Task: estimate the transition-state theory on ωB97M-V//r²SCAN+rVV10 result for tricarbonyl(2,3-dimethylbutadiene)ruthenium adsorbed on amorphous Al2O3 with 7.2×10¹⁴ OH/cm² (surface cell area 1.11 nm², p = 10 Pa) (remark: not checked against measurements; one patch of a glass that a learned potential made; the slab has a lower form).
Answer: base-10 logarithm of the equilibrium fractional coverage of the intact adsorbate at 250 °C, without reactions -5.4

Task: estimate the transition-state theory on optB88-vdW//r²SCAN+rVV10 result for bis(ethylbenzene)molybdenum adsorbed on a full inhibitor layer of butanethiol (bound by BuSH → C4H9* + S* + ½ H2; 2.7 per nm²) on clean W(110) (surface cell area 1.48 nm², p = 10 Pa) (remark: not checked against measurements; a structure isn't fully relaxed; with estimated vibrations).
Answer: base-10 logarithm of the equilibrium fractional coverage of the intact adsorbate at 250 °C, without reactions -4.3

Task: estimate the transition-state theory on optB88-vdW//r²SCAN+rVV10 result for butylphosphonic acid adsorbed on clean Ru(0001) (surface cell area 1.01 nm², p = 10 Pa) (remark: not checked against measurements).
Answer: base-10 logarithm of the equilibrium fractional coverage of the intact adsorbate at 250 °C, without reactions -0.2

Task: estimate the transition-state theory on optB88-vdW//r²SCAN+rVV10 result for HfCl4 adsorbed on a full inhibitor layer of butanoic acid (bound by nPrCOOH + NH2* → C4H7O2* + NH3; 4.3 per nm²), less one molecule per cell, on a-Si3N4 with an areal density of 4.3 per nm² for NH2 and 4.3 per nm² for NH (surface cell area 1.16 nm², p = 10 Pa) (remark: not checked against measurements; one patch of a glass that a learned potential made; the slab has a lower form; with estimated vibrations).
Answer: base-10 logarithm of the equilibrium fractional coverage of the intact adsorbate at 250 °C, without reactions -0.1

Q: What does transition-state theory on rev-vdW-DF2//r²SCAN+rVV10 give for bis(ethylbenzene)molybdenum adsorbed on a full inhibitor layer of trimethoxy(propyl)silane (bound by Si(nPr)(OMe)3 + H* → SiC5H13O2* + CH4O; 2.8 per nm²), less one molecule per cell, on amorphous SiO2 with 4.1×10¹⁴ OH/cm² (surface cell area 1.45 nm², p = 10 Pa) (remark: not checked against measurements; one patch of a glass that a learned potential made; the slab has a lower form; with estimated vibrations)?
A: The base-10 logarithm of the equilibrium fractional coverage of the intact adsorbate at 250 °C, without reactions is -7.5.

Task: estimate the transition-state theory on rev-vdW-DF2//r²SCAN+rVV10 result for bis(ethylbenzene)molybdenum adsorbed on a full inhibitor layer of butylphosphonic acid (bound by BuPO3H2 → PC4H10O3* + ½ H2; 5.9 per nm²), less one molecule per cell, on clean Mo(110) (surface cell area 1.54 nm², p = 10 Pa) (remark: not checked against measurements; the reference layer relaxed to a lower form; with estimated vibrations).
Answer: base-10 logarithm of the equilibrium fractional coverage of the intact adsorbate at 250 °C, without reactions -11.0

Q: What does transition-state theory on optB88-vdW//r²SCAN+rVV10 give for methoxo(methyl)bis(methylcyclopentadienyl)hafnium adsorbed on a full inhibitor layer of butylphosphonic acid (bound by BuPO3H2 → PC4H10O3* + ½ H2; 5.4 per nm²), less one molecule per cell, on bare Cu(111) (1.48 nm² cell, gas at 10 Pa) (remark: not checked against measurements; the reference layer relaxed to a lower form; with estimated vibrations)?
A: The base-10 logarithm of the equilibrium fractional coverage of the intact adsorbate at 250 °C, without reactions is -7.9.

Task: estimate the transition-state theory on r²SCAN+rVV10 result for HfCl4 adsorbed on a full inhibitor layer of pyridine (bound by pyridine → C5H4N* + H*; 3.8 per nm²), less one molecule per cell, on clean (001) surface of C54-TiSi2 (surface cell area 1.57 nm², p = 10 Pa) (remark: not checked against measurements; the slab has a lower form; with estimated vibrations).
Answer: base-10 logarithm of the equilibrium fractional coverage of the intact adsorbate at 250 °C, without reactions -5.2

Task: estimate the transition-state theory on optB88-vdW//r²SCAN+rVV10 result for butanal adsorbed on TiN(111) terminated by a full O overlayer where the next N plane would sit, with one H per three O (surface cell area 0.93 nm², p = 10 Pa) (remark: not checked against measurements).
Answer: base-10 logarithm of the equilibrium fractional coverage of the intact adsorbate at 250 °C, without reactions -5.8

Task: estimate the transition-state theory on r²SCAN+rVV10 result for bis(ethylcyclopentadienyl)ruthenium adsorbed on a full inhibitor layer of acetic acid (bound by AcOH + OH* → C2H3O2* + H2O; 6.7 per nm²) on amorphous HfO2 with 6.7×10¹⁴ OH/cm² (surface cell area 1.19 nm², p = 10 Pa) (remark: not checked against measurements; one patch of a glass that a learned potential made; with estimated vibrations).
Answer: base-10 logarithm of the equilibrium fractional coverage of the intact adsorbate at 250 °C, without reactions -7.9

Q: What does transition-state theory on optB88-vdW//r²SCAN+rVV10 give for SiHCl3 adsorbed on hydrogen-passivated Si0.5Ge0.5(100)-(2×1) surface with a single H on every dimer atom (surface cell area 1.22 nm², p = 10 Pa) (remark: not checked against measurements; one random arrangement of the alloy)?
A: The base-10 logarithm of the equilibrium fractional coverage of the intact adsorbate at 250 °C, without reactions is -8.5.

Q: What does transition-state theory on rev-vdW-DF2//r²SCAN+rVV10 give for MoCl5 adsorbed on a full inhibitor layer of (dimethylamino)trimethylsilane (bound by SiMe3(NMe2) + H* → SiC3H9* + C2H7N; 2.5 per nm²), less one molecule per cell, on amorphous Si2N2O with 1.7 NH2, 3.4 OH and 3.4 NH per nm² (1.18 nm² cell, gas at 10 Pa) (remark: not checked against measurements; one patch of a glass that a learned potential made; the slab has a lower form; with estimated vibrations)?
A: The base-10 logarithm of the equilibrium fractional coverage of the intact adsorbate at 400 °C, without reactions is -9.0.